Calculated properties

PBEsol on HSE06 geometries gives Hf on Al's site in α-Al2O3 in R-3c (charge 0, spin 1/2, about C3 symmetry) a sum of Al atomic spin populations of 0.10 electrons, a sum of Hf atomic spin populations of 0.51 electrons and a sum of O atomic spin populations of 0.39 electrons.

r2SCAN gives Ir on Hf's site in monoclinic HfO2 in P21/c (in its lowest form at each charge) (remark: the supercell may bias an open shell's anisotropy; not checked against measurements) a formation energy sensitivity to equibiaxial tensile strain in the (001) plane for the defect with charge 0, ∂E$_{form}$/∂ε of 73 meV/% and a strain derivative of the defect formation energy under uniaxial tension along [100], charge state 0 of -8 meV/%.

r2SCAN-D4//ωB97X-D3(BJ) predicts that the gas-phase dissociative ionization e⁻ + Ni(C2Me2)(CO)3 → Ni(C2Me2)(CO)2 + CO⁺ + 2 e⁻ (C2Me2: 2-butyne) (remark: not checked against measurements) has a thermochemical threshold E$_{th}$(0 K) of 14.49 eV.

PBEsol predicts that 4-atom Ti nucleus on a Mo(110) substrate (lowest-energy geometry found, no chemical reaction with the support) (remark: the same calculation in r2SCAN+rVV10 missed its lab check) has an energy per atom to break the cluster up completely into isolated adatoms on the surface of 0.43 eV, a dissociation energy for loss of one atom as an isolated adatom of 0.74 eV, an E$_{form}$ per atom (vs. bulk metal) of -0.25 eV, an average energy per atom needed to remove all atoms of the cluster from the surface to vacuum as free atoms of 6.07 eV and a fragmentation energy into adsorbed clusters of 2 and 2 atoms of 0.92 eV.